{"formula": "brucite (MgH₂O₂)", "case": "+0.5% strain applied along the [112̄0] axis", "xc": "PBE+D3(BJ)", "strain averaged over the two transverse directions [%]": -0.100}
{"formula": "ZrLi₂N₂", "sg": "P3̄m1", "case": "+1% strain applied along the [112̄0] axis", "xc": "GGA-PBEsol", "strain averaged over the two transverse directions [%]": -0.197}
{"formula": "AlBN₂", "sg": "P3m1", "case": "-0.75% strain applied along the [11̄00] axis", "xc": "GGA-PBEsol", "strain averaged over the two transverse directions [%]": 0.175}
{"formula": "ordered Ga₀.₂₅Al₀.₇₅N", "sg": "P4̄m2", "case": "+3% strain applied along the [001] axis", "xc": "GGA-PBEsol", "strain averaged over the two transverse directions [%]": -1.010}
{"formula": "D022 Al₃Ti", "case": "-2% strain applied along the [110] axis", "xc": "GGA-PBEsol", "strain averaged over the two transverse directions [%]": 0.213}
{"formula": "Li3As", "sg": "P63/mmc", "case": "+2% uniaxial strain along [0001]", "xc": "GGA-PBEsol", "strain averaged over the two transverse directions [%]": -0.064}
{"formula": "NaN₃", "sg": "R3̄m", "case": "+1% strain applied along the [0001] axis", "xc": "r²SCAN", "strain averaged over the two transverse directions [%]": -0.410}
{"formula": "hexagonal La₂O₃", "case": "-1.2% strain applied along the [0001] axis", "xc": "GGA-PBEsol", "strain averaged over the two transverse directions [%]": 0.308}
{"formula": "ZnBeS₂", "sg": "P3m1", "case": "+1% strain applied along the [0001] axis", "xc": "GGA-PBEsol", "strain averaged over the two transverse directions [%]": -0.222}
{"formula": "InAl2PAs2", "sg": "P3m1", "case": "-0.75% uniaxial strain along [1-100]", "xc": "GGA-PBEsol", "strain averaged over the two transverse directions [%]": 0.202}
{"formula": "AuLi₃", "sg": "Fm3̄m", "case": "+3% strain applied along the [001] axis", "xc": "r²SCAN", "remark": "doubtful", "strain averaged over the two transverse directions [%]": -1.375}
{"formula": "wurtzite GaN", "case": "-3% strain applied along the [0001] axis", "xc": "GGA-PBEsol", "strain averaged over the two transverse directions [%]": 0.642}
{"formula": "ordered AlAs₀.₅Sb₀.₅", "sg": "P4̄m2", "case": "-2.4% strain applied along the [001] axis", "xc": "GGA-PBEsol", "strain averaged over the two transverse directions [%]": 0.828}
{"formula": "AlBNP", "sg": "P3m1", "case": "-0.5% uniaxial strain along [1-100]", "xc": "GGA-PBEsol", "strain averaged over the two transverse directions [%]": 0.083}
{"formula": "ordered Sc₀.₅In₀.₅N", "sg": "R3m", "case": "+2.25% strain applied along the [112̄0] axis", "xc": "GGA-PBEsol", "strain averaged over the two transverse directions [%]": -0.808}
{"formula": "ordered AlP₀.₅Sb₀.₅", "sg": "P4̄m2", "case": "+2.4% strain applied along the [110] axis", "xc": "GGA-PBEsol", "strain averaged over the two transverse directions [%]": -0.784}
{"formula": "CaC₂-I", "sg": "I4/mmm", "case": "+1% strain applied along the [110] axis", "xc": "r²SCAN", "strain averaged over the two transverse directions [%]": -0.122}
{"formula": "6H-SiC", "case": "+3% strain applied along the [0001] axis", "xc": "GGA-PBEsol", "strain averaged over the two transverse directions [%]": -0.245}
{"formula": "Nb2AlC MAX phase", "sg": "P63/mmc", "case": "+1.2% uniaxial strain along [0001]", "xc": "GGA-PBEsol", "strain averaged over the two transverse directions [%]": -0.335}
{"formula": "K2PdC2", "sg": "P-3m1", "case": "+1.5% uniaxial strain along [0001]", "xc": "GGA-PBEsol", "strain averaged over the two transverse directions [%]": -0.294}
{"formula": "hexagonal ReB₂", "sg": "P6₃/mmc", "case": "+1% strain applied along the [0001] axis", "xc": "GGA-PBEsol", "strain averaged over the two transverse directions [%]": -0.145}
{"formula": "tetragonal LaC2", "sg": "I4/mmm", "case": "+2% uniaxial strain along [110]", "xc": "GGA-PBEsol", "strain averaged over the two transverse directions [%]": -0.312}
{"formula": "wurtzite AlN", "sg": "P63mc", "case": "-1.2% uniaxial strain along [1-100]", "xc": "GGA-PBEsol", "strain averaged over the two transverse directions [%]": 0.310}